r2SCAN predicts that monoclinic RhAg$_2$F$_8$(100) [C2/m] (thickness t = 9.6 Å) (remark: doubtful: the cells may be in different spin or electronic states, so their differences needn't come from the stated change) has a surface energy σ of 0.3 J/m2.
r2SCAN gives the (100) surface of Fe2Pd6Cu [Fmmm] (7.8 Å film) a surface energy σ of 1.8 J/m2.
HSE06 gives tetragonal CsTl$_2$NbTe$_4$(100) [I$\bar{4}$2m] (thickness t = 16.4 Å) a surface energy σ of 0.1 J/m2.
r2SCAN gives monoclinic KGeF$_2$Cl(010) [P2$_1$/m] (thickness t = 8.8 Å) a surface energy σ of 0.2 J/m2.
BLYP predicts that trigonal GaPbIO$_6$(11$\bar{2}$0) [P312] (thickness t = 10.3 Å) (remark: doubtful: it includes the strain energy of another functional's geometry) has a surface energy σ of 0.8 J/m2.
r2SCAN predicts that monoclinic CaAuGa(110) [C2/m] (thickness t = 7.8 Å) has a surface energy σ of 1.2 J/m2.
PET-OMAD-S (machine-learned potential) gives the (110) surface of ScZrRuGa [P4mm] (9.2 Å film) a surface energy σ of 1.7 J/m2.
PBEsol predicts that tetragonal TiNbMnRu(110) [P4mm] (thickness t = 19.3 Å) has a surface energy σ of 2.8 J/m2.
rMS-RPBEl gives orthorhombic Pt$_2$Cu(001) [Cmcm] (thickness t = 7.7 Å) (remark: doubtful: it includes the strain energy of another functional's geometry) a surface energy σ of 2.0 J/m2.
HSE06 gives the (101) surface of Ti4MoN4 [I4/m] (10.7 Å film) (remark: doubtful: it includes the strain energy of another functional's geometry) a surface energy σ of 2.7 J/m2.
HSE06 gives monoclinic CuSnSbSe$_3$(001) [P2$_1$/m] (thickness t = 8.7 Å) (remark: doubtful: it includes the strain energy of another functional's geometry) a surface energy σ of 0.1 J/m2.
r2SCAN gives tetragonal Mg$_4$Sc$_3$Ag(110) [P4/mmm] (thickness t = 7.4 Å) a surface energy σ of 1.1 J/m2.
r2SCAN gives rhombohedral CoAgCu$_2$(11$\bar{2}$0) [R3m] (thickness t = 5.2 Å) a surface energy σ of 1.5 J/m2.
r²SCAN+D3(BJ)-ATM predicts that the (100) surface of SrPtAuAl5 [Imm2] (6.2 Å film) has a surface energy σ of 1.3 J/m2.
LDA gives the (100) surface of MgRuGa [Amm2] (6.3 Å film) (remark: doubtful: it includes the strain energy of another functional's geometry) a surface energy σ of 1.6 J/m2.
HSE06 predicts that orthorhombic Ag$_3$CuIn(100) [Pnma] (thickness t = 13.9 Å) (remark: doubtful: it includes the strain energy of another functional's geometry) has a surface energy σ of 1.0 J/m2.
HSE06 gives cubic SrPdP(001) [P2$_1$3] (thickness t = 9.5 Å) (remark: doubtful: it includes the strain energy of another functional's geometry) a surface energy σ of 0.9 J/m2.
MACE-MPA-0 (machine-learned potential) predicts that triclinic Pd$_{13}$Si$_2$(100) [P$\bar{1}$] (thickness t = 9.7 Å) has a surface energy σ of 1.5 J/m2.
r2SCAN gives orthorhombic Al$_5$AsSb$_4$(100) [Imm2] (thickness t = 4.3 Å) a surface energy σ of 0.5 J/m2.
r2SCAN predicts that rhombohedral ZnSe(11$\bar{2}$0) [R3m] (thickness t = 6.0 Å) has a surface energy σ of 0.4 J/m2. As measured, ZnSe (F-43m) has a surface energy of 0.6 J/m² ((110) face, fracture energy, fracture experiments).
HSE06 predicts that the (11-20) surface of La2GaTe [R-3m] (4.3 Å film) (remark: doubtful: it includes the strain energy of another functional's geometry) has a surface energy σ of 0.8 J/m2.
PET-OMat-S (machine-learned potential) predicts that the (100) surface of MgCuZn2Se4 [I-42m] (5.6 Å film) has a surface energy σ of 0.8 J/m2.
HISS predicts that tetragonal Hf$_3$Ru$_2$Pd(101) [P4/mmm] (thickness t = 12.1 Å) (remark: doubtful: it includes the strain energy of another functional's geometry) has a surface energy σ of 2.4 J/m2.
BEEF-vdW gives monoclinic RhNbO$_4$(010) [P2/c] (thickness t = 5.7 Å) (remark: doubtful: it includes the strain energy of another functional's geometry) a surface energy σ of 1.3 J/m2.
HSE06 gives tetragonal MnCo$_5$Zn$_2$(100) [I4/mmm] (thickness t = 10.0 Å) (remark: doubtful: it includes the strain energy of another functional's geometry) a surface energy σ of 1.5 J/m2.
HSE06 gives the (010) surface of PtPdTe2Se2 [P21/c] (6.5 Å film) (remark: doubtful: it includes the strain energy of another functional's geometry) a surface energy σ of 0.1 J/m2.
PET-MAD-S 1.6 (machine-learned potential) gives tetragonal RbCaF$_3$(101) [P4/mbm] (thickness t = 14.5 Å) a surface energy σ of 0.7 J/m2.
PET-OMat-S (machine-learned potential) gives cubic TiPd$_2$In(110) [Fm$\bar{3}$m] (thickness t = 6.7 Å) a surface energy σ of 1.2 J/m2.
AM05 gives orthorhombic PtAl$_3$(100) [Pnma] (thickness t = 13.7 Å) (remark: doubtful: it includes the strain energy of another functional's geometry) a surface energy σ of 1.8 J/m2.
SOGGA gives tetragonal Sc$_8$Ta(001) [I4/mmm] (thickness t = 9.0 Å) (remark: doubtful: it includes the strain energy of another functional's geometry) a surface energy σ of 1.3 J/m2.
HSE06 predicts that cubic MgHfCuZn(110) [F$\bar{4}$3m] (thickness t = 6.7 Å) (remark: doubtful: it includes the strain energy of another functional's geometry) has a surface energy σ of 1.6 J/m2.
PBEsol predicts that the (010) surface of RuNi4 [Immm] (7.1 Å film) has a surface energy σ of 2.8 J/m2.